Simulation summary

| crystal | case | functional | remark | result |
|---|---|---|---|---|
| CH2C(C)OH(a) → CHC(C)OH(a) + H(a) on the Rh(211) facet | - | harmonic transition-state theory on rev-vdW-DF2 | this method missed its lab check on barriers | base-10 logarithm of the forward reaction rate constant in s⁻¹ at 200 °C 11.3; base-10 logarithm of the forward reaction rate constant in s⁻¹ at 300 °C 11.6; base-10 logarithm of the forward reaction rate constant in s⁻¹ at 400 °C 11.8; log10 of the reverse rate constant in s⁻¹ at 300 °C, per site at unit coverages 6.9 |
| reaction cyclo[C(CH2CH3)(Si)CHCHCHCH]* → (EtCp)* + Si* on Ni/Si-terminated NiSi(111) | - | harmonic transition-state theory on rev-vdW-DF2 | this method missed its lab check on barriers | base-10 logarithm of the forward reaction rate constant in s⁻¹ at 200 °C 10.4; base-10 logarithm of the forward reaction rate constant in s⁻¹ at 300 °C 11.1; base-10 logarithm of the forward reaction rate constant in s⁻¹ at 400 °C 11.5; log10 of the reverse rate constant in s⁻¹ at 300 °C, per site at unit coverages 4.2 |
| splitting of CCCCO* into co-products CCC* and CO* on the (110) face of molybdenum | - | harmonic transition-state theory on rev-vdW-DF2 | this method missed its lab check on barriers | base-10 logarithm of the forward reaction rate constant in s⁻¹ at 200 °C 7.0; base-10 logarithm of the forward reaction rate constant in s⁻¹ at 300 °C 8.1; base-10 logarithm of the forward reaction rate constant in s⁻¹ at 400 °C 8.9; log10 of the reverse rate constant in s⁻¹ at 300 °C, per site at unit coverages 3.6 |
| the reaction CCC* → C2* + C* on Si-terminated MnP-type RhSi(011) (axes b < a < c) | - | harmonic transition-state theory on rev-vdW-DF2 | this method missed its lab check on barriers | base-10 logarithm of the forward reaction rate constant in s⁻¹ at 200 °C -10.6; base-10 logarithm of the forward reaction rate constant in s⁻¹ at 300 °C -6.4; base-10 logarithm of the forward reaction rate constant in s⁻¹ at 400 °C -3.5; log10 of the reverse rate constant in s⁻¹ at 300 °C, per site at unit coverages 1.4 |
| IrAl(110), Al/Ir-terminated: cyclo[CH2CH2CH2CH2CH]* → cyclo[CH2CH2CH2CHCH]* + H* | - | harmonic transition-state theory on RPBE//rev-vdW-DF2 | - | base-10 logarithm of the forward reaction rate constant in s⁻¹ at 200 °C 6.4; base-10 logarithm of the forward reaction rate constant in s⁻¹ at 300 °C 7.5; base-10 logarithm of the forward reaction rate constant in s⁻¹ at 400 °C 8.2; log10 of the reverse rate constant in s⁻¹ at 300 °C, per site at unit coverages 2.9 |
| CH3CH2CHC(a) → CH3CHCHC(a) + H(a) on the Ir(211) facet | - | harmonic transition-state theory on optB88-vdW//rev-vdW-DF2 | the same calculation in rev-vdW-DF2 missed its lab check on barriers | base-10 logarithm of the forward reaction rate constant in s⁻¹ at 200 °C 6.9; base-10 logarithm of the forward reaction rate constant in s⁻¹ at 300 °C 7.9; base-10 logarithm of the forward reaction rate constant in s⁻¹ at 400 °C 8.7; log10 of the reverse rate constant in s⁻¹ at 300 °C, per site at unit coverages 3.1 |
| SiF2N(CH3)2* dissociation into SiFN(CH3)2* and F* on the Si-terminated C49-TiSi2(021) surface (a < c < b) | - | harmonic transition-state theory on RPBE//rev-vdW-DF2 | - | base-10 logarithm of the forward reaction rate constant in s⁻¹ at 200 °C 9.0; base-10 logarithm of the forward reaction rate constant in s⁻¹ at 300 °C 9.7; base-10 logarithm of the forward reaction rate constant in s⁻¹ at 400 °C 10.2; log10 of the reverse rate constant in s⁻¹ at 300 °C, per site at unit coverages 9.1 |
| the reaction Mo(NH2)F* → Mo(NH2)* + F* on Mo/N-terminated β-Mo2N(001) | - | harmonic transition-state theory on optB88-vdW//rev-vdW-DF2 | the same calculation in rev-vdW-DF2 missed its lab check on barriers; the program warned about an electronic state | base-10 logarithm of the forward reaction rate constant in s⁻¹ at 200 °C 1.1; base-10 logarithm of the forward reaction rate constant in s⁻¹ at 300 °C 3.2; base-10 logarithm of the forward reaction rate constant in s⁻¹ at 400 °C 4.7; log10 of the reverse rate constant in s⁻¹ at 300 °C, per site at unit coverages 10.0 |
| the reaction CH3NC(CH2)NCH3* → CH3NC(CH2)NCH2* + H* on Ru(10-11) | - | harmonic transition-state theory on RPBE//rev-vdW-DF2 | - | base-10 logarithm of the forward reaction rate constant in s⁻¹ at 200 °C 6.5; base-10 logarithm of the forward reaction rate constant in s⁻¹ at 300 °C 7.6; base-10 logarithm of the forward reaction rate constant in s⁻¹ at 400 °C 8.4; log10 of the reverse rate constant in s⁻¹ at 300 °C, per site at unit coverages 5.6 |
| conversion of the SiClOC(CH3)(CHC(CH3)(O)) adsorbate to acetylacetonate and SiCl adspecies at the Si-terminated (111) face of CoSi2 | acac: acetylacetonate | harmonic transition-state theory on rev-vdW-DF2 | this method missed its lab check on barriers | base-10 logarithm of the forward reaction rate constant in s⁻¹ at 200 °C 1.5; base-10 logarithm of the forward reaction rate constant in s⁻¹ at 300 °C 3.6; base-10 logarithm of the forward reaction rate constant in s⁻¹ at 400 °C 5.0; log10 of the reverse rate constant in s⁻¹ at 300 °C, per site at unit coverages 5.6 |
| dissociation of CNH* into CN* and H* on Si-terminated hexagonal MoSi2(10-11) | - | harmonic transition-state theory on rev-vdW-DF2 | this method missed its lab check on barriers | base-10 logarithm of the forward reaction rate constant in s⁻¹ at 200 °C 2.7; base-10 logarithm of the forward reaction rate constant in s⁻¹ at 300 °C 4.6; base-10 logarithm of the forward reaction rate constant in s⁻¹ at 400 °C 5.9 |
| Al(CH3CH(CH2)CH3)3* → Al(CH3CH(CH2)CH3)2* + CH3CH(CH2)CH3* on the Al/Sc-terminated Al3Sc(111) surface | - | harmonic transition-state theory on r2SCAN+rVV10//rev-vdW-DF2 | the same calculation in rev-vdW-DF2 missed its lab check on barriers | base-10 logarithm of the forward reaction rate constant in s⁻¹ at 200 °C 9.1; base-10 logarithm of the forward reaction rate constant in s⁻¹ at 300 °C 9.5; base-10 logarithm of the forward reaction rate constant in s⁻¹ at 400 °C 9.8; log10 of the reverse rate constant in s⁻¹ at 300 °C, per site at unit coverages 5.1; base-10 logarithm of the reactive sticking coefficient at 300 °C 0.0 |
| decomposition of surface-bound CO2 to CO* and O* on Ru/Si-terminated CsCl-type RuSi (110) | - | harmonic transition-state theory on RPBE//rev-vdW-DF2 | - | base-10 logarithm of the forward reaction rate constant in s⁻¹ at 200 °C 2.5; base-10 logarithm of the forward reaction rate constant in s⁻¹ at 300 °C 3.9; base-10 logarithm of the forward reaction rate constant in s⁻¹ at 400 °C 4.9; log10 of the reverse rate constant in s⁻¹ at 300 °C, per site at unit coverages 1.1; base-10 logarithm of the reactive sticking coefficient at 300 °C -10.8 |
| reaction CH3N(a) → CH2N(a) + H(a) on IrSi(011), Si termination, b < a < c axis convention | - | harmonic transition-state theory on RPBE//rev-vdW-DF2 | - | base-10 logarithm of the forward reaction rate constant in s⁻¹ at 200 °C 9.8; base-10 logarithm of the forward reaction rate constant in s⁻¹ at 300 °C 10.3; base-10 logarithm of the forward reaction rate constant in s⁻¹ at 400 °C 10.7; log10 of the reverse rate constant in s⁻¹ at 300 °C, per site at unit coverages 5.3 |
| the reaction CH2NH* → CHNH* + H* on Ni-terminated δ-Ni2Si(100) (axes b < a < c) | - | harmonic transition-state theory on RPBE//rev-vdW-DF2 | - | base-10 logarithm of the forward reaction rate constant in s⁻¹ at 200 °C 9.8; base-10 logarithm of the forward reaction rate constant in s⁻¹ at 300 °C 10.4; base-10 logarithm of the forward reaction rate constant in s⁻¹ at 400 °C 10.8; log10 of the reverse rate constant in s⁻¹ at 300 °C, per site at unit coverages 9.2; base-10 logarithm of the reactive sticking coefficient at 300 °C -0.9 |
| the reaction TiCpCl3* + Al(CH3)3* → Al(CH3)3Cl* + TiCpCl2* on Al-terminated Al3Ti(110) | - | harmonic transition-state theory on RPBE//rev-vdW-DF2 | only an estimate, as no saddle converged | log10 k_fwd (s⁻¹ per site, unit coverages) at 200 °C 2.0; log10 k_fwd (s⁻¹ per site, unit coverages) at 300 °C 3.9; log10 k_fwd (s⁻¹ per site, unit coverages) at 400 °C 5.2; log10 of the reverse rate constant in s⁻¹ at 300 °C, per site at unit coverages 0.6 |
| the reaction CH3C(O)2CHC(CH3)O* → CH3C(CH)O* + CH3C(O)O* on Co(0001) | - | harmonic transition-state theory on rev-vdW-DF2 | this method missed its lab check on barriers | base-10 logarithm of the forward reaction rate constant in s⁻¹ at 200 °C 9.6; base-10 logarithm of the forward reaction rate constant in s⁻¹ at 300 °C 10.3; base-10 logarithm of the forward reaction rate constant in s⁻¹ at 400 °C 10.7; log10 of the reverse rate constant in s⁻¹ at 300 °C, per site at unit coverages 2.0 |
| Ti(CH3)(NH3)Cl3* → Ti(CH3)Cl3* + NH3* on N/Ti-terminated TiN(100) | - | harmonic transition-state theory on r2SCAN+rVV10//rev-vdW-DF2 | the same calculation in rev-vdW-DF2 missed its lab check on barriers; only an estimate, as no saddle converged | base-10 logarithm of the forward reaction rate constant in s⁻¹ at 200 °C 6.3; base-10 logarithm of the forward reaction rate constant in s⁻¹ at 300 °C 7.8; base-10 logarithm of the forward reaction rate constant in s⁻¹ at 400 °C 8.8 |
| AlH2I(a) → AlHI(a) + H(a) on the Cu(111) facet | - | harmonic transition-state theory on RPBE//rev-vdW-DF2 | - | base-10 logarithm of the forward reaction rate constant in s⁻¹ at 200 °C 12.5; base-10 logarithm of the forward reaction rate constant in s⁻¹ at 300 °C 12.6; base-10 logarithm of the forward reaction rate constant in s⁻¹ at 400 °C 12.7; base-10 logarithm of the reactive sticking coefficient at 300 °C 0.0 |
| surface reaction NH* + O* → OH* + N* on the Al-terminated Al3Ta(110) surface | - | harmonic transition-state theory on rev-vdW-DF2 | this method missed its lab check on barriers | log10 k_fwd (s⁻¹ per site, unit coverages) at 200 °C 2.0; log10 k_fwd (s⁻¹ per site, unit coverages) at 300 °C 3.9; log10 k_fwd (s⁻¹ per site, unit coverages) at 400 °C 5.3; log10 of the reverse rate constant in s⁻¹ at 300 °C, per site at unit coverages 12.3 |
| dissociation of adsorbed SiICH3 into SiCH3* and I* on Si-terminated Mo3Si(110) | - | harmonic transition-state theory on r2SCAN+rVV10//rev-vdW-DF2 | the same calculation in rev-vdW-DF2 missed its lab check on barriers | base-10 logarithm of the forward reaction rate constant in s⁻¹ at 200 °C 11.9; base-10 logarithm of the forward reaction rate constant in s⁻¹ at 300 °C 12.1; base-10 logarithm of the forward reaction rate constant in s⁻¹ at 400 °C 12.2; log10 of the reverse rate constant in s⁻¹ at 300 °C, per site at unit coverages 9.6 |
| reaction SiCH3* → CH3* + Si* on Si-terminated ZrSi2(021) (axes c < a < b) | - | harmonic transition-state theory on rev-vdW-DF2 | this method missed its lab check on barriers | base-10 logarithm of the forward reaction rate constant in s⁻¹ at 200 °C -5.3; base-10 logarithm of the forward reaction rate constant in s⁻¹ at 300 °C -2.2; base-10 logarithm of the forward reaction rate constant in s⁻¹ at 400 °C -0.1; log10 of the reverse rate constant in s⁻¹ at 300 °C, per site at unit coverages -3.6 |
| reaction CH3* → CH2* + H* on Al-terminated θ-CuAl2(001) precovered with 4.1 CH3 per nm² | 1.46 nm² of surface per periodic cell | harmonic transition-state theory on r2SCAN+rVV10//rev-vdW-DF2 | the same calculation in rev-vdW-DF2 missed its lab check on clean surfaces' barriers; the surface itself rearranges | base-10 logarithm of the forward reaction rate constant in s⁻¹ at 200 °C -3.1; base-10 logarithm of the forward reaction rate constant in s⁻¹ at 300 °C -0.4; base-10 logarithm of the forward reaction rate constant in s⁻¹ at 400 °C 1.6; log10 of the reverse rate constant in s⁻¹ at 300 °C, per site at unit coverages -2.8 |